DFT results

[TASK] Zn4Hg2S3Se3 (space group No. 156): me* = 0.17 m0
[LDA] Hf6CoSe2 (space group P-62m): formation energy per atom = -0.69 eV per atom
[PBEsol] SrTiH4 (space group R-3m), at 2 GPa: lowest optical phonon frequency at Γ (imaginary shown as negative) = 126.9 cm^-1
[PBEsol] CoRu3WSi5 (space group No. 99), biaxially strained by +1.2% in the (001) plane: density of states N(E) averaged over approximately EF ± 0.2 eV = 0.479 states/eV per atom, strain energy per atom = 4.919 meV per atom, half-trace of the in-plane stress tensor (compression negative) = 5.420 GPa